Calculated properties

formula	case	functional	remark	result
gaseous SeS2	name: selenium disulfide	r2SCAN-D4//ωB97X-D3(BJ)	not checked against measurements	first adiabatic ionization energy (cation relaxes to a rearranged structure) 8.79 eV; vertical electron affinity 2.43 eV; VDE (anion) 2.62 eV
gaseous Ni(MeCp)	name: (methylcyclopentadienyl)nickel	PBE0-D3(BJ)//ωB97X-D3(BJ)	a ground state's spin is unsure	adiabatic ionization energy 6.54 eV
gaseous CuBr	name: copper monobromide	B2GP-PLYP-D3(BJ)//ωB97X-D3(BJ)	not checked against measurements; includes a large, rough spin-orbit shift	adiabatic ionization energy 9.55 eV
gaseous Ta(NEt2)2	name: bis(diethylamido)tantalum	ωB97M-V//ωB97X-D3(BJ)	not checked against measurements; a ground state's spin is unsure; spin-contaminated	first adiabatic ionization energy (cation relaxes to a rearranged structure) 5.51 eV
gaseous CH2Br	name: bromomethyl radical	ωB97M-V//ωB97X-D3(BJ)	-	adiabatic ionization energy 8.56 eV
gaseous MnS2	name: manganese disulfide	ωB97M-V//ωB97X-D3(BJ)	not checked against measurements; unsure, as CCSD(T) disagrees; spin-contaminated	first adiabatic ionization energy (cation relaxes to a rearranged structure) 7.97 eV
gaseous WCl5(OEt)	name: pentachloro(ethoxo)tungsten	ωB97M-V//ωB97X-D3(BJ)	not checked against measurements; the ion is at best metastable	adiabatic ionization energy 9.66 eV
gaseous SnCl(NMe3)	name: chloro(trimethylamine)tin	ωB97M-V//ωB97X-D3(BJ)	not checked against measurements	adiabatic ionization energy 5.92 eV
gaseous HfCl3(CO)	name: carbonyltrichlorohafnium	ωB97M-V//ωB97X-D3(BJ)	not checked against measurements	adiabatic ionization energy 7.13 eV
gaseous CoCl(tmeda)	name: chloro(tetramethylethylenediamine)cobalt	ωB97M-V//ωB97X-D3(BJ)	not checked against measurements	adiabatic ionization energy 5.49 eV
gaseous GaMeCl2	name: dichloro(methyl)gallium	CCSD(T)//ωB97X-D3(BJ)	not checked against measurements	adiabatic ionization energy 10.39 eV; electron affinity E(optimized neutral) − E(optimized anion) 1.11 eV; VDE (anion) 2.35 eV
gaseous AlBr2(PMe3)	name: dibromo(trimethylphosphine)aluminium	ωB97M-V//ωB97X-D3(BJ)	not checked against measurements	adiabatic ionization energy 5.55 eV
gaseous SiCl3	name: silicon trichloride	r2SCAN-D4//ωB97X-D3(BJ)	-	adiabatic ionization energy 7.98 eV
gaseous YF2	name: yttrium difluoride	B2GP-PLYP-D3(BJ)//ωB97X-D3(BJ)	this method's mean absolute error is over its lab check's limit	adiabatic ionization energy 6.52 eV
gaseous SiH	name: silylidyne radical	PBE0-D3(BJ)//ωB97X-D3(BJ)	-	adiabatic ionization energy 8.08 eV
gaseous BiMe3	name: trimethylbismuth	ωB97M-V//ωB97X-D3(BJ)	-	adiabatic ionization energy 7.96 eV
gaseous CoOBr	name: bromooxocobalt	ωB97M-V//ωB97X-D3(BJ)	not checked against measurements; unsure, as CCSD(T) disagrees	first adiabatic ionization energy (cation relaxes to a rearranged structure) 9.96 eV
gaseous MnF3	name: manganese trifluoride	B2GP-PLYP-D3(BJ)//ωB97X-D3(BJ)	not checked against measurements	adiabatic ionization energy 11.72 eV; vertical electron affinity 2.49 eV; electron affinity E(optimized neutral) − E(optimized anion) 3.69 eV; VDE (anion) 4.97 eV
gaseous CI	name: iodomethylidyne radical	B2GP-PLYP-D3(BJ)//ωB97X-D3(BJ)	-	adiabatic ionization energy 8.46 eV
gaseous GaMe2(NHMe)	name: dimethyl(methylamido)gallium	r2SCAN-D4//ωB97X-D3(BJ)	not checked against measurements	adiabatic ionization energy 7.70 eV
gaseous CHCl2I	name: dichloroiodomethane	r2SCAN-D4//ωB97X-D3(BJ)	-	adiabatic ionization energy 9.55 eV
gaseous Si(iPr)Cl	name: chloro(isopropyl)silicon	ωB97M-V//ωB97X-D3(BJ)	not checked against measurements	adiabatic ionization energy 8.16 eV
gaseous Zn(OiPr)	name: isopropoxozinc	PBE0-D3(BJ)//ωB97X-D3(BJ)	not checked against measurements; the ion is at best metastable	adiabatic ionization energy 8.04 eV
gaseous C6H17O3Si3 (SMILES [CH2][Si]1(C)O[Si](C)(C)O[Si](C)(C)O1)	-	ωB97M-V//ωB97X-D3(BJ)	not checked against measurements	first adiabatic ionization energy (cation relaxes to a rearranged structure) 6.03 eV
gaseous PF2Br	name: bromodifluorophosphine	PBE0-D3(BJ)//ωB97X-D3(BJ)	not checked against measurements	adiabatic ionization energy 10.24 eV; electron affinity E(optimized neutral) − E(optimized anion) 0.96 eV; VDE (anion) 3.54 eV
gaseous CF3CHFCF3	name: 1,1,1,2,3,3,3-heptafluoropropane	r2SCAN-D4//ωB97X-D3(BJ)	-	adiabatic ionization energy 11.82 eV
gaseous PH2(iPr)	name: isopropylphosphine	ωB97M-V//ωB97X-D3(BJ)	not checked against measurements	adiabatic ionization energy 8.70 eV
gaseous CuCp(thf)	name: (cyclopentadienyl)(tetrahydrofuran)copper	ωB97M-V//ωB97X-D3(BJ)	not checked against measurements; the double hybrid and the other functionals disagree	adiabatic ionization energy 6.48 eV
gaseous SnCl2(NCO)	name: dichloro(isocyanato)tin	ωB97M-V//ωB97X-D3(BJ)	not checked against measurements	adiabatic ionization energy 8.62 eV
gaseous Zn(dmae)	name: (2-dimethylaminoethoxo)zinc	ωB97M-V//ωB97X-D3(BJ)	not checked against measurements; the ion is at best metastable	adiabatic ionization energy 6.55 eV
gaseous CH3C(O)CHC(CH3)N	-	ωB97M-V//ωB97X-D3(BJ)	not checked against measurements	first adiabatic ionization energy (cation relaxes to a rearranged structure) 5.66 eV
gaseous tBuBr	name: tert-butyl bromide	B2GP-PLYP-D3(BJ)//ωB97X-D3(BJ)	not checked against measurements	adiabatic ionisation potential (AIP) for forming the cation as weakly bound fragments 9.45 eV; AEA to a weakly bound anionic complex of fragments 0.61 eV